## amorphous InGaZnO4 with 6.9 OH per nm², N atom (in C8H20N2OTa; bonded to C and Ta) of the adsorbed product of the step O-Ta(NtBu)(NEt2)2* + H2O → O-Ta(NtBu)(NEt2)(OH)* + HNEt2 (earlier: Ta(NtBu)(NEt2)3 binds at O-H and loses NEt2 as HNEt2), coverage 0.86 per nm²
r2SCAN ΔSCF on r2SCAN+rVV10 geometries results
remark: its lab check passed, but had no case like this; one small patch, and a learned potential made the glass; the surface is metastable, as it has a lower form; the product may have lower forms
core-level N 1s binding energy (from the vacuum level of the adsorbate-free surface, calibrated to one measured line): 400.83 eV

## hydroxylated anatase TiO2(001) surface (4.7 terminal OH/nm²), N atom (bonded to C and N, and to Ti of the surface) of intact adsorbed 1,2,4-triazole, adsorbed at a surface density of 0.78 × 10¹⁴ per cm²
HSE06 ΔSCF on r2SCAN+rVV10 geometries results
remark: the real surface's full reconstruction is left out
core-level N 1s binding energy (from the vacuum level of the adsorbate-free surface, calibrated to one measured line): 405.89 eV

## amorphous HfO2 with 6.7 F per nm², N atom (bonded to N) of intact adsorbed N2O, coverage 0.84 per nm²
r2SCAN ΔSCF on r2SCAN+rVV10 geometries results
remark: its lab check passed, but had no case like this; one small patch, and a learned potential made the glass; the surface is metastable, as it has a lower form; less sure, as electrons probably drifted into a level that the hole pulls down
core-level N 1s binding energy (from the vacuum level of the adsorbate-free surface, calibrated to one measured line): 408.03 eV

## AlN(10-10) fully covered with Al-NH2 and N-H groups (one NH2 per top Al, one H per top N), surface N atom (bonded to 3 H and Al; donating an H bond to Br, donating an H bond to N; 0.1 Å above the adsorbate-free surface's top heavy atom) beside reacted HBr (split into Br (with no bond to the surface) and H (on N)), adsorbed at a surface density of 1.08 × 10¹⁴ per cm²
HSE06 ΔSCF on r2SCAN+rVV10 geometries results
remark: its lab check passed, but had no case like this; other products may be lower
core-level N 1s binding energy (from the vacuum level of the adsorbate-free surface, calibrated to one measured line): 404.02 eV
core-level N 1s binding-energy shift (relative to the substrate's own line): 3.08 eV

## β-Si3N4(0001) slab terminated by 6.0 NH2 and 6.0 NH per square nanometer of surface, surface N atom (bonded to 2 H and Si, and to Ni of the adsorbate; 0.1 Å below the adsorbate-free surface's top heavy atom; one of 2 alike) beside the adsorbed product of the step N-H* + NiCp2 → N-Ni(C5H5)* + CpH, adsorbed at a surface density of 0.67 × 10¹⁴ per cm²
PBEsol ΔSCF on r2SCAN+rVV10 geometries results
remark: its lab check passed, but had no case like this; the product may have lower forms
core-level N 1s binding energy (from the vacuum level of the adsorbate-free surface, calibrated to one measured line): 402.64 eV
core-level N 1s binding-energy shift (relative to the substrate's own line): 2.09 eV

## hydroxylated bixbyite In2O3(111), with 3.4 bridging OH per nm², N atom (in C9H17N2Zr; bonded to 2 C and Zr, and to In of the surface) of the adsorbed product of the step O-H* + ZrCp(NMe2)3 → O-Zr(C5H5)(NMe2)2* + HNMe2, coverage 0.56 per nm²
HSE06 ΔSCF on r2SCAN+rVV10 geometries results
remark: its lab check passed, but had no case like this; the product may have lower forms
core-level N 1s binding energy (from the vacuum level of the adsorbate-free surface, calibrated to one measured line): 402.81 eV

## TiN(111), with a full layer of NH in the places of the next N, N atom (bonded to 2 H, and to Ti of the surface) of intact adsorbed NH2, coverage 1.08 per nm²
RPBE ΔSCF on r2SCAN+rVV10 geometries results
remark: its lab check passed, but had no case like this; an idealized termination; at best metastable, as a reacted form is lower; a bond of the surface opens; the hole is probably overscreened in this small cell
core-level N 1s binding energy (from the Fermi level, calibrated to one measured line): 398.63 eV
core-level N 1s binding-energy shift (relative to the substrate's own line): 1.41 eV

## hexagonal La2O3(0001) hydroxylated to 10.0 OH groups/nm², N atom (in C7H12HfNO; bonded to 2 C and Hf, and to La of the surface) of the adsorbed product of the step O-Hf(C5H5)(NMe2)2* + H2O → O-Hf(C5H5)(NMe2)(OH)* + HNMe2 (earlier: HfCp(NMe2)3 binds at O-H and loses NMe2 as HNMe2), adsorbed at a surface density of 0.83 × 10¹⁴ per cm²
PBEsol ΔSCF on r2SCAN+rVV10 geometries results
remark: its lab check passed, but had no case like this; one of several forms of this termination; the surface is metastable, as it has a lower form; the product may have lower forms; a little less sure, as it converged slowly
core-level N 1s binding energy (from the vacuum level of the adsorbate-free surface, calibrated to one measured line): 401.41 eV